Calculated properties

Calculations on rhombohedral Ti2Ru4PtAl3 (space group R3m) (+1.5% uniaxial strain along [0001]) with r²SCAN yield a strain averaged over the two transverse directions of -0.408 %. With r²SCAN, we obtain for tetragonal Co4HfZrSi4 (space group P4/mmm) (+2.4% uniaxial strain along [110]) a strain averaged over the two transverse directions of -0.541 %. Calculations on tetragonal Sc4YN5 (space group I4/mmm) (+1% uniaxial strain along [001]) with PBEsol yield a strain averaged over the two transverse directions of -0.195 %. With PBEsol, we obtain for rhombohedral Ti2NbTa2C5 (space group R3m) (-2% uniaxial strain along [1-100]) a strain averaged over the two transverse directions of 0.476 %. With PBE, we obtain for Hf5CN4 (space group I4/mmm) (-4.5% uniaxial strain along [110]) a strain averaged over the two transverse directions of 0.761 %. Calculations on rutile germanium dioxide (+1% uniaxial strain along [001]) with PBEsol yield a strain averaged over the two transverse directions of -0.357 %. With LDA, we obtain for tetragonal Mn6ZnGeC2 (space group P4/mmm) (+0.5% uniaxial strain along [001]) a strain averaged over the two transverse directions of -0.089 %. Calculations on trigonal RuCo (space group P3m1) (-0.8% uniaxial strain along [0001]) with PBEsol yield a strain averaged over the two transverse directions of 0.190 %. With PBE, we obtain for rhombohedral ordered In0.8Ga0.2Sb (space group R3m) (-1% uniaxial strain along [11-20]) a strain averaged over the two transverse directions of 0.266 %. Calculations on Rh6B2Sn5 (space group P-62m) (-0.8% uniaxial strain along [11-20]) with PBEsol yield a strain averaged over the two transverse directions of 0.228 %. Calculations on tetragonal lanthanum aluminate (space group I4/mcm) (+1.5% uniaxial strain along [001]) with PBE yield a strain averaged over the two transverse directions of -0.422 %. Calculations on rhombohedral MgInAlO4 (space group R3m) (-1% uniaxial strain along [1-100]) with PBEsol yield a strain averaged over the two transverse directions of 0.337 %. With PBE, we obtain for rhombohedral Li3ZnSn (space group R3m) (+3.6% uniaxial strain along [0001]) a strain averaged over the two transverse directions of -0.198 %. Calculations on LiAgF2 (space group R-3m) (-3% uniaxial strain along [1-100]) with PBE yield a strain averaged over the two transverse directions of 0.721 %. With rVV10, we obtain for Mo2SeTe3 (space group P3m1) (-1% uniaxial strain along [0001]) a strain averaged over the two transverse directions of 0.098 %. With PBEsol, we obtain for trigonal Mn3Co6Ga2Sn (space group P-3m1) (-1.2% uniaxial strain along [0001]) a strain averaged over the two transverse directions of 0.269 %. Calculations on rhombohedral W3Mo4 (space group R3m) (+0.75% uniaxial strain along [0001]) with PBEsol yield a strain averaged over the two transverse directions of -0.235 %. With r²SCAN, we obtain for trigonal TiSiC2 (space group P3m1) (+1.5% uniaxial strain along [1-100]) a strain averaged over the two transverse directions of -0.331 %. Calculations on 8H-silicon carbide (+1% uniaxial strain along [1-100]) with PBE yield a strain averaged over the two transverse directions of -0.139 %. With PBE, we obtain for trigonal AlB5N6 (space group P3m1) (-2% uniaxial strain along [1-100]) a strain averaged over the two transverse directions of 0.262 %. With PBE, we obtain for CuPt-ordered Ga0.5Al0.5As (-3% uniaxial strain along [1-100]) a strain averaged over the two transverse directions of 0.740 %. With r²SCAN, we obtain for tetragonal ordered Sn0.5Ge0.25Si0.25 (space group P-4m2) (-1% uniaxial strain along [110]) a strain averaged over the two transverse directions of 0.296 %. With r²SCAN, we obtain for hexagonal W5Mo2N7 (space group P-6m2) (+2% uniaxial strain along [0001]) a strain averaged over the two transverse directions of -0.564 %. With r²SCAN, we obtain for rhombohedral ordered Sn0.25Ge0.75 (space group R3m) (-0.5% uniaxial strain along [11-20]) a strain averaged over the two transverse directions of 0.108 %.